Cd2 Hg1 Se4 Zn1 [Pc] / PET-MAD-S 1.6 (machine-learned potential) / polycrystalline shear modulus in the Voigt-Reuss-Hill approximation 17.06 GPa / Young's modulus (Voigt–Reuss–Hill average) 45.97 GPa / highest zone-center phonon frequency of the computed cell 201.7 1/cm / mixing enthalpy with respect to Pmn21 CdHgSe2 and Pmn21 CdZnSe2 5.264 meV/atom
α-SnO [P4/nmm] / DFT (LDA) / ΔEf -1.51 eV per atom; vs experimental value: formation enthalpy = -285.8 kJ/mol, or -1.481 eV/atom (298 K)